Computed values

formula & symmetry & case & theory & vacancy-induced change in total magnetic moment [μB] \\
\hline
LaMgPd & P-62m & V_{La}⁰ defect & r2SCAN & 0.00 \\
Mn2GaSbO6 & R3 & V_{Mn}⁰ defect & r²SCAN+U & 3 \\
Al2TeS2 & I41md & neutral S vacancy & r2SCAN & 0.00 \\
Cu2In2SeS3 & C2 & V_{S}⁰ defect & r2SCAN & 0.00 \\
GaRuO4 & Cmmm & V_{O}⁰ defect & r2SCAN & 0.23 \\
C2H4B2O2 & C2/c & V_{B}⁰ defect & r²SCAN+rVV10 & 1 \\
Ag8ZrTe6 & R-3 & V_{Ag}⁰ defect & r²SCAN+rVV10 & 0.00 \\
Ba3Ti3O8 & C2/m & neutral O vacancy & r2SCAN & -1.7 \\
Mg6TiO8 & Fm-3m & neutral O vacancy & r2SCAN & 0.00 \\
La3Pd2Al9 & Imm2 & V_{Pd}⁰ defect & r2SCAN & 0.00 \\
Sc2Ti2O7 & C2/m & V_{Sc}⁰ defect & r2SCAN & 1 \\
Zn2GeO4 & P4_122 & V_{O}⁰ defect & r2SCAN & 0.00 \\
Sr6ZrO8 & Fm-3m & V_{O}⁰ defect & r2SCAN & 0.00 \\
Cu2Au5Al & Pbam & V_{Cu}⁰ defect & r2SCAN & 0.00 \\
Fe3Ir13 & Amm2 & V_{Fe}⁰ defect & r2SCAN & 3.69 \\
HfNb2C2 & Immm & V_{C}⁰ defect & r2SCAN & 0.00 \\
FeSbTe & P21/c & neutral Fe vacancy & r2SCAN & 1.53 \\
CuIn3Sb2Te2 & P-4m2 & neutral Cu vacancy & r2SCAN & 0.00 \\
NbV2O6 & P1 & Vac_{V}⁰ defect & r²SCAN+U & 1 \\
Ba3Lu2O6 & Cmce & V_{Lu}⁰ defect & r2SCAN & 1 \\
GeSe2 & Fdd2 & V_{Ge}⁰ defect & r²SCAN+rVV10 & 0.00 \\
MgFeIr & Imma & V_{Fe}⁰ defect & r2SCAN & 3.61 \\
Nb4InAlC2 & P-6m2 & V_{C}⁰ defect & r2SCAN & 0.00 \\
RbZnBr3 & P21 & neutral Zn vacancy & r2SCAN & 0.00 \\